Calculated properties

[DFT (r2SCAN)] Mg4Zn3O7 [R-3m, no. 166]: hole conductivity effective mass (directional harmonic mean) = 1.294 m₀
[PW91] LaYAl2O6 [P4/mmm, no. 123], under biaxial strain of +3% in the (001) plane: calculated VBM–CBM gap = 2.7 eV
[DFT-PBE] LiSrIn3P4 [P-43m, no. 215]: hole conductivity effective mass (directional harmonic mean) = 0.201 m₀
[PET-OMAD-S (machine-learned potential)] Mg2PbPBr3 [P4/mmm, no. 123]: lowest Γ-point phonon frequency excluding acoustic modes (imaginary reported as negative) = 14.63 cm^-1